gallium zinc oxide (amorphous, 2 Ga per 1 Zn), Ga atom (bonded to 5 O; to 4 O without the defect; 2.49 Å from the defect) at interstitial H (charge -1; as a hydroxyl; nearest metals Ga at 2.5 Å, Ga at 2.5 Å, Ga at 2.6 Å, Ga at 3.0 Å and Ga at 3.1 Å)
functional: DFT (r2SCAN)
remark: not checked against measurements; a learned potential made the glass; metals trap two of the electrons; includes a lasting rearrangement of the glass; without the cell's charged background, about 0.2 eV higher per unit of positive charge; with the core hole its sign may differ
initial-state Ga 1s binding-energy shift (relative to its element's mean in the defect-free film): -0.24 eV
initial-state Ga 1s binding-energy shift (relative to the same atom without the defect): -0.39 eV

GaP(001) in its 2×4 mixed-dimer structure, otherwise bare, reaction AsH2C(CH3)3(g) + CH3* → AsHC(CH3)3* + CH4(g) (exchange with a surface group; the molecule's H atom bonds to the surface group's C atom, and the rest of the molecule stays on the surface) at a surface Ga atom, an adjacent P capped with H, A_cell = 2.36 nm²
functional: r²SCAN+rVV10
H-C distance at the transition state (a bond that the reaction forms): 1.50 Å
As-H distance at the transition state (a bond that the reaction breaks): 1.84 Å
Ga-C distance at the transition state (a bond that the reaction breaks): 2.19 Å
lower bound on the transition state's imaginary frequency: 1228 cm-1

gaseous Nb(OEt)4, name: tetraethoxoniobium
functional: G0W0@ωB97X-D3(BJ)//ωB97X-D3(BJ)
remark: not checked against measurements
binding energy of occupied level 13 (counted from the highest, with levels of like energy grouped): 14.5 eV
binding energy of occupied level 14 (counted from the highest, with levels of like energy grouped): 15.3 eV
binding energy of occupied level 15 (counted from the highest, with levels of like energy grouped): 15.8 eV
binding energy of occupied level 16 (counted from the highest, with levels of like energy grouped): 16.0 eV
binding energy of occupied level 17 (counted from the highest, with levels of like energy grouped): 16.1 eV
binding energy of occupied level 18 (counted from the highest, with levels of like energy grouped): 20.0 eV

clean β-Ga2O3(010) surface, Cl atom (in Cl2HSi; bonded to Si, and to Ga of the surface) of reacted SiHCl3 (split into Cl2HSi (on Ga and O) and Cl (on Ga)), adsorption density 0.73 nm⁻²
functional: HSE06 ΔSCF on r²SCAN+rVV10 geometries
remark: its lab check passed, but had no case like this; the surface is metastable, as it has a lower form; other products may be lower
core-level Cl 2p3/2 binding energy (from the vacuum level of the adsorbate-free surface, calibrated to one measured line): 206.68 eV

rhenium (Re) (P6_3/mmc, hexagonal), tensile axis ∥ [2-1-10], all other σij = 0
functional: DFT (PBEsol)
remark: not checked against measurements; in r2SCAN the structure is unstable, or nearly so, even before it's strained; the structure may change to another form before the highest stress; earlier instabilities weren't tested
engineering tensile strain at the peak stress: 14 %

alpha-gallium nitride, Li–F defect pair (Li_{Ga}–F_{i}), total magnetic moment 0 μB for q = +1 and 1 μB for q = 0
functional: hybrid DFT (HSE06)
remark: the same atoms are lower as another defect; the spin is unsure; may be a broken-symmetry spin state
mass-weighted displacement ΔQ between the charge states (+1/0): 2.75 amu^½ Å
largest displacement of an atom between the charge states (+1/0): 0.42 Å

adsorbed CH3CHOH on Rh(111) with preadsorbed PF3 at 3.0 per nm², 1.01 nm² surface supercell
functional: RPBE//rev-vdW-DF2
remark: the same calculation in rev-vdW-DF2 missed its lab check on clean surfaces
formation energy (against CH4(g), H2O(g) and H2(g)): 2.47 eV
change in adsorption energy from the clean surface (positive if weaker): 0.00 eV

Ge (Fd-3m), ordered alloy with Ti on 1 of 16 Ge sites, neutral Ge15Ti cell of symmetry F-43m, in shear on (111) along [11-2], other stresses relaxed
functional: DFT (r2SCAN)
distance between the Ge-Ge neighbours that the load stretches most (at 17.5% shear strain): 2.524 Å
distance between the Ge-Ge neighbours that the load stretches most (at 21% shear strain): 2.540 Å
distance between the Ge-Ge neighbours that the load stretches most (at 24.5% shear strain): 2.559 Å
distance between the Ge-Ge neighbours that the load stretches most (at 26.2% shear strain): 2.569 Å